{"formula": "SrFeCr2O8", "sg": "P-3m1", "case": "-2% uniaxial strain along [11-20]", "xc": "DFT-LDA", "net spin moment [μ_B/atom]": 0.33}